How well do first-principles methods describe low clinoferrosilite (FeSiO3)?

Bulk modulus. Calculations give 97 GPa with r²SCAN. Measurements give 100 GPa (clinoferrosilite P21/c, isothermal, pressure derivative fixed at 4.3).

Formation energy. Calculations give -2.478 eV/atom with r²SCAN+U, -2.354 eV/atom with r²SCAN+rVV10 and -2.315 eV/atom with r²SCAN. Experiment gives -1195.1 kJ/mol, or -2.4772 eV/atom (formation enthalpy, clinoferrosilite, 298.15 K), -2387.2 kJ/mol for Fe2Si2O6, or -2.4742 eV/atom (formation enthalpy, clinoferrosilite, 298 K) and -286 kcal/mol, or -2.48 eV/atom (formation enthalpy, clinoferrosilite).

Density. Calculations give 4.07 g/cm³ with r²SCAN+rVV10, 3.97 g/cm³ with r²SCAN+U and 4.01 g/cm³ with r²SCAN. In the lab it is 4 g/cm³ (clinoferrosilite, calculated from X-ray cell).